DFT results

1. Ga4SbAs3 (No. 36): GFN1-xTB (tight binding) total-energy difference E − E(ordered P63mc) 0.483 meV per atom
2. HfTiAsSb (No. 156), P3m1-ordered, unlike-pair fraction 12%: r2SCAN+rVV10 (remark: doubtful: it includes the strain energy of another functional's geometry) total-energy difference E − E(ordered P63mc) -60.27 meV per atom
3. Ga2TeS (No. 187), P3m1-ordered, unlike-pair fraction 0%: PET-OMAD-S+D3(BJ) (machine-learned potential) (remark: doubtful: a label or description may not fit the structure that was computed) total-energy difference E − E(ordered P63mc) -4.964 meV per atom
4. GaAl2Sb3 (No. 156), P3m1-ordered, unlike-pair fraction 17%: PBEsol+D3(BJ) (remark: doubtful: it includes the strain energy of another functional's geometry) total-energy difference E − E(ordered P63mc) -1.170 meV per atom